Simulation summary

PBEsol ΔSCF on r2SCAN+rVV10 geometries run on Si(100)-(2×1), with one H on each dimer atom, surface Si atom (bonded to H and 2 Si, and to In of the adsorbate; 0.1 Å above the adsorbate-free surface's top heavy atom) beside reacted InCl3 (inserted into a surface Si-Si bond), coverage 0.85 per nm² (remark: its lab check passed, but had no case like this; other products may be lower) finished: binding energy E_b of the silicon 2p3/2 level with respect to the vacuum level of the surface without adsorbates (calibrated to one measured line) = 104.14 eV, Si 2p3/2 core-level shift with respect to the substrate line = 0.15 eV